Simulation summary

## cubic Mn (elemental manganese) (Im-3m)
r2SCAN results
density ρ: 6.11 g/cc
cohesion energy: 3.23 eV per atom
electronic density of states at the Fermi level N(EF): 0.706 per eV per atom
expt.: density = 6.28 g/cm³ (δ); Mn (I-43m): cohesive energy = 67 kcal/mol, or 2.91 eV per atom (300 K)

## ZnMnSe2 (P-4m2)
PBEsol results
density ρ: 5.09 g/cc
expt.: Zn0.5Mn0.5Se (alloy, wurtzite, P63mc): density = 4.7869 g/cm³ (X-ray density, X-ray diffraction)

## UReB3 (P63/mmc)
r2SCAN results
density ρ: 13.38 g/cc
ΔE vs. competing phases: -40 meV per atom
cohesion energy: 6.89 eV per atom
electronic density of states at the Fermi level N(EF): 0.48 per eV per atom

## CaCu4Al8 (I4/mmm)
r2SCAN results
density ρ: 4.32 g/cc
cohesion energy: 3.86 eV per atom
electronic density of states at the Fermi level N(EF): 0.20 per eV per atom